DFT results

| formula | theory | remark | result |
|---|---|---|---|
| CaSnF6(01-12) (R-3)/CaPtF6(01-12) (R-3) | r2SCAN+rVV10 | - | interface separation energy 0.969 J/m2; minimum atom–atom distance between film and substrate 2.24 Å; interfacial dipole energy 0.0176 eV |
| C2/m As2Te3(100) on R-3m RbErS2(0001) | r2SCAN+rVV10 | - | interface separation energy 0.228 J/m2; minimum atom–atom distance between film and substrate 3.60 Å; interfacial dipole energy 2.39 eV |
| Dy(0001) (P63/mmc)/SrMg2Sb2(0001) (P-3m1), coincidence cell 2 | r2SCAN+rVV10 | this method failed a lab check: work of separation | interface separation energy 1.46 J/m2 |
| Tb(0001) (P63/mmc)/ZrB2(10-11) (P6/mmm) | r2SCAN+rVV10 | - | interface separation energy 3.16 J/m2; minimum atom–atom distance between film and substrate 2.58 Å; contact potential across the interface -0.789 eV |
| Sb2Te(0001) (P-3m1)/Bi2O2Se(103) (I4/mmm) | r2SCAN+rVV10 | this method failed a lab check: work of separation | interface separation energy 0.432 J/m2 |
| Ni2Ge(001) (Pnma)/TaB2(10-12) (P6/mmm) | r2SCAN+rVV10 | - | interface separation energy 4.69 J/m2; minimum atom–atom distance between film and substrate 1.99 Å; contact potential across the interface 0.587 eV |
| Ni2Si(100) (Pnma)/V2GaC(0001) (P63/mmc) | r2SCAN+rVV10 | - | interface separation energy 4.72 J/m2; minimum atom–atom distance between film and substrate 2.38 Å; contact potential across the interface -0.341 eV |
| Rh(001) coating on HfO2(001) (tetragonal zirconia type) | r2SCAN+rVV10 | this method failed a lab check: a work of adhesion's change between two substrates | work of interfacial separation per unit area 1.75 J/m2; work of adhesion Wad (at most 2γ_metal) 1.75 J/m2; contact angle θ 116 degrees |
| TiAl3(001) (I4/mmm)/Co(100) (Fm-3m) | r2SCAN+rVV10 | - | interface separation energy 4.25 J/m2; minimum atom–atom distance between film and substrate 2.38 Å; contact potential across the interface -0.202 eV |
| NaLuS2(0001) (R-3m)/NaHF2(01-12) (R-3m) | r2SCAN+rVV10 | - | interface separation energy 0.402 J/m2; minimum atom–atom distance between film and substrate 2.25 Å; interfacial dipole energy -0.941 eV |
| CuAlO2(01-12) (R-3m)/PbZrO3(001) (Pbam) | r2SCAN+rVV10 | - | interface separation energy 1.88 J/m2; minimum atom–atom distance between film and substrate 1.92 Å; interfacial dipole energy 1.48 eV |
| GdAlO3(100) (Pnma)/Lu2O3(110) (Ia-3) | r2SCAN+rVV10 | - | interface separation energy 1.99 J/m2; minimum atom–atom distance between film and substrate 2.15 Å; interfacial dipole energy 0.802 eV |
| MnPt(110) (P4/mmm)/La2Zr2O7(110) (Fd-3m) | r2SCAN+rVV10 | this method failed a lab check: work of separation | interface separation energy 1.26 J/m2 |
| AlP(110) (F-43m)/RuAs2(010) (Pnnm) | r2SCAN+rVV10 | - | interface separation energy 1.75 J/m2; minimum atom–atom distance between film and substrate 2.48 Å; interfacial dipole energy 0.211 eV |
| CuGaS2(103) (I-42d)/NaH(100) (Fm-3m) | r2SCAN+rVV10 | - | interface separation energy 0.762 J/m2; minimum atom–atom distance between film and substrate 1.60 Å; interfacial dipole energy 1.95 eV |
| F-43m BN(100) on P42/nmc Zn3P2(001) | r2SCAN+rVV10 | - | interface separation energy 2.01 J/m2; minimum atom–atom distance between film and substrate 1.82 Å; interfacial dipole energy 2.85 eV |